Simulation summary

With r²SCAN, we obtain for Pt4Fe3Ta2 (space group C2/m, monoclinic) a zz component of the Ta electric-field-gradient tensor in its principal axis system of 4.25 ×10²¹ V/m², a Ta quadrupolar asymmetry parameter ηQ of 0.05, a Ta NQCC (absolute value) of 326 MHz and a highest ν_NQR(Ta) of 69.9 MHz. With HSE06 + SOC, we obtain for positive charge carriers (holes) in PtCs3H5 (space group P4/mbm, tetragonal) a thermopower at 900 K for a doping level of 1e+21 cm⁻³ of 84 uV/K.